Calculated properties

CHD* on Mo(321), chd: 1,3-cyclohexadiene; detailed balance with unit sticking on optB88-vdW//rev-vdW-DF2 (remark: the same calculation in rev-vdW-DF2 missed its lab check on binding energies); log10 k_des (s⁻¹) at 200 °C: -12.7; log10 k_des (s⁻¹) at 300 °C: -7.4; log10 k_des (s⁻¹) at 400 °C: -3.8